DFT results

Crystal & Symmetry & Case & Method & Remark & Result \\
\hline
N_O defect in a-Ga-Zn-O (Ga/Zn = 2/1) & - & at the oxygen site whose three bonds to gallium measured 1.86, 1.92 and 2.02 Å before defect formation & HSE & a learned potential made the glass; not checked against measurements, and a related check on crystals missed; the RPA puts such levels lower in energy; one site in one model; includes a lasting rearrangement of the glass & transition level below conduction band (+1/-1) 1.51 eV \\
bare wurtzite ZnO(10-10) & - & ordered monolayer of the phosphonic acid C18H39O3P (R-PO(OH)2 → RPO3H* + H*, R = octadecyl, H* on a surface anion), 3.98 molecules/nm², 2 per cell & rev-vdW-DF2 & this kind of calculation missed its lab check; such tilts were far too large; a proton has passed between the heads, so the equation gives their average form & mean tilt of the tails from the surface normal 46 degrees \\
gas-phase dissociation Rh(acac) → Rh + acac & - & acac: acetylacetonato & r2SCAN-D4//ωB97X-D3(BJ) & not checked against measurements; a ground state's spin is unsure; an atom's spin-orbit lowering may be too small & bond dissociation energy at 0 K 3.40 eV \\
free-standing β-Ga2O3 (100) slab (C2/m phase) with 2 cation layers & - & 12.2 x 3.0 x 5.8 Å reference cell for hkl, uncovered surfaces & r2SCAN+rVV10 & not checked against measurements & mean bond length in cation layer 1 (counted from the surface, mean of both faces) 1.917 Å \\
BN (boron nitride) & F-43m, No. 216 & interstitial-type Frank partial dislocation, b = 1/3⟨111⟩, line direction ⟨110⟩, stacking fault on (111), lowest-energy core structure found, dislocation dipole array with core separation 12 Å & HSE06 on r2SCAN geometries & this method missed its lab check; the cell has little or no gap, so it may not be converged & highest filled level above the bulk valence band (over both cores, with a bulk gap of 5.79 eV) 2.49 eV; lowest empty level above the bulk valence band (over both cores, with a bulk gap of 5.79 eV) 3.39 eV \\
CHNH2* → CNH2* + H* step on the Si-terminated RhSi(011) slab (MnP prototype, axes b < a < c) & - & - & optB88-vdW//rev-vdW-DF2 & not checked against measurements & reaction energy (each species adsorbed separately) 0.53 eV \\
glassy Zr2Al2O7 & - & reaction Zr-O + HF → Zr-F + H-O of one molecule with one Zr-O bond, at one 2.12 Å bond picked for a low transition state, with the attacked Zr bonded to 6 O, and the leaving O to 2 Al and 1 Zr at angles of 108° and 130° to the bond, in the product & r2SCAN+rVV10 & a learned potential made the glass; other bonds change too; the molecule falls apart with no barrier; the attacked bond doesn't fully break & distance from the attacked Zr to the leaving O 2.29 Å; distance from the attacked Zr to the molecule's F 2.35 Å; distance from the molecule's F to the transferred H 1.75 Å; distance from the leaving O to the transferred H 0.98 Å \\
T-phase (P42/nmc) HfO2 (101) film with 3 layers of metal ions and vacuum on both sides & - & hkl in the 3.6 × 3.6 × 5.2 Å cell setting, 4 H2O/45 Å² adsorbed on each face & HSE06 on r2SCAN+rVV10 geometries & the same calculation in r2SCAN+rVV10 missed its lab check; it may have no barrier to the lower form; only metastable & surface energy (mean of both faces, relative to the crystal and free H2O at 0 K) -0.19 J/m²; energy change from the bare film (per H2O taken up, negative if favorable) -0.964 eV \\
interstitial H in amorphous In-Ga-Zn oxide (In:Ga:Zn = 1:4:1) & - & 174-atom sample no. 2 & HSE06 (relaxed in HSE06) & a learned potential made the glass; the activation energy is too high, to judge by measurements & long-range migration barrier from the deepest site (charge +1) 1.42 eV \\
amorphous In-Ga-Zn oxide (In:Ga:Zn = 1:2:1) & - & Ga atom (neighbours O at 1.80, 1.85 and 1.86 Å; H at 1.58 Å; nearest metal Zn at 2.98 Å; 1.58 Å from the defect) at an O vacancy holding one H (charge -1; as H on metal; the missing O was bonded to 3 Ga; nearest metals Ga at 1.4 Å, Zn at 2.0 Å, Ga at 2.3 Å, Zn at 3.0 Å and Ga at 3.2 Å) & r2SCAN ΔSCF & not checked against measurements; a learned potential made the glass; metals trap two of the electrons, and in HSE06 such forms are almost never as stable as charge +1; without the cell's charged background, about 0.2 eV higher per unit of positive charge & core-level Ga 2p binding-energy shift (relative to its element's mean in the defect-free film) -0.21 eV \\
the reaction Si2H6* → SiH3SiH2* + H* on Mo(110) precovered with 8.9 Cl per nm² & - & 1.12 nm² cell & RPBE//rev-vdW-DF2 & the layer rearranges into a higher form than its reference, and a lower one may exist; the barrier may be far too high, as the top wasn't joined to the reactant; getting through the layer probably has a higher barrier; no saddle, as the path falls straight to the products & energy of the proposed path's top relative to the gas-phase reactant 1.67 eV \\
amorphous Ga-Zn oxide (Ga:Zn = 5:1) & - & O atom (bonded to 2 Ga and 1 Zn; to 3 Ga and 1 Zn without the defect; 2.58 Å from the defect) at an O vacancy holding one H (charge +1; as H on metal; the missing O was bonded to 2 Ga and 2 Zn; nearest metals Ga at 1.9 Å, Zn at 2.0 Å, Zn at 2.3 Å, Ga at 2.4 Å and Ga at 3.2 Å) & r²SCAN & not checked against measurements; a learned potential made the glass; without the cell's charged background, about 0.2 eV higher per unit of positive charge; with the core hole its sign may differ & initial-state O 1s binding-energy shift (relative to its element's mean in the defect-free film) -0.14 eV; initial-state O 1s binding-energy shift (relative to the same atom without the defect) -0.24 eV \\